PBEsol on HSE06 geometries run on h-BN, defect pair of Be at the B position and the N vacancy, at the measured lattice, charge +1, spin 1/2, about Cs symmetry, nucleus: B with 3 N at 1.40 to 1.48 Å, 2.57 Å from the atom with the most spin, mean of 2 alike (remark: this charge is never the stable one) finished: isotropic ¹¹B hyperfine coupling a = 8.10 MHz, axial ¹¹B hyperfine coupling b (A∥ = a + 2b) = 0.99 MHz, quadrupole coupling eQVzz/h of ¹¹B = 3.36 MHz, net spin on the atom (in its Voronoi cell) = 0.004 electrons